First-principles data

A surface Hf atom (bonded to 3 O and 3 F, and to O of the adsorbate; 2.6 Å below the adsorbate-free surface's top heavy atom) beside intact adsorbed HCOOH on amorphous HfO2 with 6.7 F per nm² (coverage 0.84 per nm²) was studied in HSE06 ΔSCF on r²SCAN+rVV10 geometries (remark: its lab check passed, but had no case like this; one small patch, and a learned potential made the glass; the surface is metastable, as it has a lower form; its calibration, in a metal, may not carry over; at best metastable, as a reacted form is lower; a bond of the surface opens; less sure for a transition metal in a compound), where its Hf 4f7/2 core-level binding energy (CLBE, from the surface's pre-adsorption vacuum level, aligned to one measured peak) equals 22.57 eV.
Within PBE0-D3(BJ)/SMD//B3LYP-D4, neutral Si–N hydrolysis of SiF3-NHSiH3 (Si3N4 cluster model) in water (2 additional explicit water molecules, pure water, associative mechanism) (remark: this method missed its lab check; no saddle was found, so a constrained structure stands in for it) is found to have a Gibbs energy at 25 °C of the fifth transition state, in which the silicon–nitrogen bond breaks, measured from the separate reactants of -7.1 kJ/mol.